| crystal | space group | system | theory | remark | result |
|---|---|---|---|---|---|
| MoP | P-6m2, #187 | vacancy-mediated migration of Re, substitutional on the Mo site, paired with V_Mo | RPBE on r2SCAN geometries | not checked against measurements; activation energies built on it missed their lab check | activation energy for migration within the (001) plane 3.82 eV; upper bound on the migration barrier for three-dimensional diffusion 5.26 eV; highest transition-state energy among the impurity hops, referenced to the ground-state impurity–vacancy complex 3.82 eV |
| Ru | P63/mmc | O-S pair (interstitial O and S on Ru's site), 96-site supercell, 4.13 Å apart, sharing 1 host neighbour, O beside 4 Ru | r²SCAN | - | change in relaxation volume upon pair formation -1.9 Å³; maximum displacement d_max of the host atoms 0.81 angstrom; Bader charge on O -0.96 e; closest O-Ru contact 1.95 angstrom; Bader charge on S -0.54 e; closest S-Ru contact 2.32 angstrom |
| amorphous Ga-Zn-O with Ga:Zn = 5:1 | - | Ga atom (bonded to 5 O; 3.15 Å from the defect) at interstitial H (charge -1; as H on metal; nearest metals Ga at 1.6 Å, Ga at 1.7 Å, Ga at 2.8 Å, Ga at 3.0 Å and Ga at 3.1 Å) | r²SCAN | such values missed their lab check; a learned potential made the glass; usually not the lowest form at this charge; the sign means little, as η is near 1 | ⁷¹Ga quadrupolar coupling constant C_Q 16.0 MHz; η (EFG) 0.98 |
| reaction SiH3N(CH3)2* → N(CH3)2* + SiH3* on Si-terminated MnP-type RhSi(011) (axes b < a < c) precovered with 3.8 N(CH3)2 per nm² | - | slab area 1.58 × 10⁻¹⁴ cm² per cell | r2SCAN+rVV10//rev-vdW-DF2 | the same calculation in rev-vdW-DF2 missed its lab check on clean surfaces' barriers; the layer rearranges into a higher form than its reference, and a lower one may exist; any barrier to entering the layer is left out; only an estimate, as no saddle converged | apparent activation energy relative to the gas-phase reactant -0.33 eV |
| amorphous In-Zn-O with In:Zn = 1:5 | - | O atom (neighbours Zn at 1.93 Å (which has 3 O), Zn at 1.94 Å (4 O), Zn at 2.01 Å (4 O), Zn at 2.13 Å (4 O); 1.95 Å from the defect) at an O vacancy (charge +2; the missing O was bonded to 4 Zn; nearest metals Zn at 2.1 Å, Zn at 2.4 Å, Zn at 2.5 Å, Zn at 3.1 Å and Zn at 3.2 Å) | r2SCAN ΔSCF | not checked against measurements; a learned potential made the glass; includes a lasting rearrangement of the glass; without the cell's charged background, about 0.2 eV higher per unit of positive charge | O 1s BE shift vs. mean O BE of the defect-free film 0.87 eV |
| ZrHfO₄ | Pc, #7 | W-H pair (W_Hf–Hᵢ), polar o-phase, (001) planes stacked Hf/Zr/Hf/Zr, q = -2, spin state S = 1/2, local symmetry ~C1 | PBEsol on HSE06 geometries | - | total net spin on hydrogen atoms 0.03 electrons; total net spin on hafnium atoms 0.01 electrons; total net spin on oxygen atoms 0.21 electrons; total net spin on tungsten atoms 0.69 electrons; total net spin on zirconium atoms 0.05 electrons |
| H elimination from adsorbed CH₂ to adsorbed CH on Si-terminated IrSi(011) (lattice axes b < a < c) carrying 7.6 preadsorbed Si/nm² | - | slab area 1.57 × 10⁻¹⁴ cm² per cell | harmonic transition-state theory on r2SCAN+rVV10//rev-vdW-DF2 | the same calculation in rev-vdW-DF2 missed its lab check on clean surfaces' barriers | log10 of the rate constant of the forward reaction in s⁻¹ at 200 °C -0.1; log10 of the rate constant of the forward reaction in s⁻¹ at 300 °C 2.2; log10 of the rate constant of the forward reaction in s⁻¹ at 400 °C 3.9; log10(k_rev/s⁻¹) at 300 °C, per site at unit coverages -3.6 |
| a-InGaZnO (In:Ga:Zn = 1:3:2) | - | O atom (bonded to 2 Ga and 1 Zn; 2.79 Å from the defect) at an O vacancy (charge +2; the missing O was bonded to 2 Ga and 1 Zn; nearest metals Ga at 2.0 Å, Zn at 2.2 Å, Ga at 2.2 Å, Ga at 2.9 Å and Ga at 2.9 Å) | LAK on r2SCAN geometries | such values missed their lab check; a learned potential made the glass | oxygen-17 quadrupolar coupling C_Q 5.13 MHz |
| Ga₂O₃ (amorphous) | - | Ga atom (bonded to 5 O; to 4 O without the defect; 2.87 Å from the defect) at an O vacancy holding two H (charge +2; as one H on metal and a hydroxyl; the missing O was bonded to 3 Ga; nearest metals Ga at 1.8 Å, Ga at 1.8 Å, Ga at 2.3 Å, Ga at 2.9 Å and Ga at 3.3 Å) | r²SCAN | such values missed their lab check; a learned potential made the glass | ⁷¹Ga quadrupolar coupling constant C_Q 10.1 MHz; η (EFG) 0.43 |
| reaction MoO2Cl2* + SiH3* → MoO2Cl* + SiH3Cl* on Mo5Si3(110) | - | - | non-spin-polarized r2SCAN+rVV10//rev-vdW-DF2 in VASP | the same calculation in rev-vdW-DF2 missed its lab check; these minima needn't be the lowest | E_a,fwd (from the adjacent pre-TS minimum) 0.412 eV; E_a,rev from the local minimum directly following the TS 0.617 eV |
| clean InN(000-1)-(2×2) with In adatoms | - | reaction N2H4(g) → N2H3* + H* (dissociative adsorption; N2H3 goes to the In adatom and H to the N rest atom) at an adatom and the nearest rest atom (bare In and bare N), slab model with a 1.30 nm² lateral cell | HSE06-D3(BJ)//r2SCAN+rVV10 | r2SCAN+rVV10 missed its lab check on barriers | activation barrier from the adsorbed state 0.34 eV; E_TS − E(separated reactants) -1.20 eV; reverse activation energy 1.42 eV |
| clean (2 × 1) Ge(001) surface | - | band of the bend of GeH bonded to three Ge (2 modes per cell) at the reacting site after the step AsH3(g) → AsH2* + H* (at the two atoms of one dimer (bare Ge and bare Ge)), computational cell 2.6 nm² in area | r2SCAN+rVV10 | the product may have lower forms | intensity-weighted ⟨ν̃_harm⟩ 548 cm-1; harmonic wavenumber with deuterium substituted for hydrogen 392 cm-1 |
| AlNi | Pm-3m, #221 | kink in a ledge lying along [1-11] on the (110) surface plane, unreconstructed vicinal (6 5 -2) surface, kink spacing 8.3 Å, terrace width 7.7 Å, kink short by 0.5 Al atoms relative to bulk and terraces, mean over Al atoms with 10 neighbours within 2.98 Å | PBEsol | - | outward displacement from the bulk position normal to the vicinal surface 0.10 angstrom; mean signed deviation of bond lengths from their bulk values 0.5 % |
| the aqueous oxidation of the Ge-Ge bond of Ge(OGeH3)2(GeH3)-GeH3 (a cluster model of germanium under its native oxide) by peracetic acid | - | 3 further explicit waters, etchant at 1 mol/L, multistep oxidation | ωB97M-V/C-PCM//B3LYP-D4 | this method missed its lab check | ΔG(separated reactants → reactant complex) at 25 °C 25.1 kJ mol⁻¹; Gibbs free energy of the first transition state (Ge-O bond formation and 4 H transfers) relative to the separated reactants at 25 °C 83.8 kJ mol⁻¹; Gibbs energy of the addition intermediate at 25 °C measured from the isolated reactants 42.0 kJ mol⁻¹; ΔG of the product complex vs. separated reactants (25 °C) -347.5 kJ mol⁻¹ |
| pristine (001) facet of m-HfO₂ | - | Mo atom (bonded to 6 C) of intact adsorbed Mo(CO)6, θ = 0.95 nm⁻² | HSE06 ΔSCF on r2SCAN+rVV10 geometries | its lab check passed, but had no case like this; the surface is metastable, as it has a lower form; its calibration, in a metal, may not carry over; a bond of the surface opens; less sure for a transition metal in a compound | BE(Mo 3d5/2) relative to E_vac of the surface prior to adsorption (single-line experimental calibration) 233.41 eV |
| nitrogen substituting for silicon with added hydrogen close to the interface between HfO₂ and Si(001) | - | depth 1.8 Å in the Si, upper (001) face against HfO₂, interface 1 | r²SCAN | one site in one model; includes a wider rearrangement of the stack; its rebonding leaves an atom further out short of a bond; its depth differs with its charge; not checked against measurements | binding energy of H relative to a free H atom (positive if bound), charge state -2 before and after binding 4.07 eV |
| Nb2N | P-31m | O migration by the interstitial mechanism | r²SCAN | not checked against measurements | classical energy barrier to three-dimensional migration (no ZPE) 2.70 eV; zero-point-corrected energy barrier to three-dimensional migration 2.70 eV |
| 3C-SiC | F-43m | C on Si's site next to a vacancy of Si, 3C polytype, charge -1, spin 3/2, about Cs symmetry, nucleus: C with 1 C at 1.67 Å and 3 Si at 1.91 to 1.93 Å, 2.55 Å from the atom with the most spin | PBEsol on HSE06 geometries | - | carbon-13 contact hyperfine coupling 15.2 MHz; b(¹³C) (where A∥ = a + 2b) 1.63 MHz; integrated spin magnetization in the atom's Voronoi volume 0.048 electrons |
| β-Si₃N₄ | P6₃/m, #176 | Al-H pair (Al_Si–Hᵢ), total magnetization (μB): 0 for q = 0, 1 for q = -1, metastable minimum for q = -1 | r²SCAN | one charge is never the lowest (negative U); one charge would lose its carrier to a band | ΔQ in the one-dimensional configuration coordinate diagram (0/-1) 2.03 amu^½ Å; maximum ionic displacement between the 0 and -1 charge states 0.19 angstrom |
| Ta2N | P-31m | W migration by the interstitial mechanism | RPBE on r2SCAN geometries | not checked against measurements | activation energy for migration within the (001) plane 1.95 eV; activation energy for migration in three dimensions 2.16 eV |
| amorphous In-Ga-O with In:Ga = 2:1 | - | O atom (bonded to 2 In and 1 Ga at 1.88 to 2.55 Å), quenched structure 8, no defects | LAK on r2SCAN geometries | such values missed their lab check; a learned potential made the glass | oxygen-17 quadrupolar coupling C_Q -4.78 MHz |
| a Si dangling bond (backed by two Si and one O) near the interface of HfO2/SiO2 on Si(001) | - | 0.6 Å into the Si from interface 1, the upper (001) face of Si against SiO2, total charge +1, reaction: Si-H → bare Si + H in a nearby bond | HSE06 | one path at one site in one model; the products have a lower arrangement; this method missed its lab check | final-state total energy relative to the neutral passivated site plus a hole at the Si valence-band top 1.84 eV |
| orthorhombic Sb₂Se₃ | Pnma, #62 | Au substitutional on Sb, 4c Wyckoff site, 6 Se neighbors, mean distance 2.95 Å | DD-RSH-CAM | - | nearest-neighbor Au-Se distance (charge state -2) 2.49 angstrom; Au off-site displacement, q = -2 1.61 angstrom |
| aqueous cleavage of the Si-Si bond of SiF3-SiH2CH3 (a cluster model of carbon-doped silicon) by F⁻ | - | 3 added explicit waters, c(etchant) = 1 mol/L, along the associative path | ωB97M-V/C-PCM//B3LYP-D4 | this method missed its lab check; the change with temperature is unreliable | decadic logarithm of the Eyring–Polanyi rate per bond in s⁻¹ at 80 °C with etchant at 1 mol dm⁻³ -1.2 |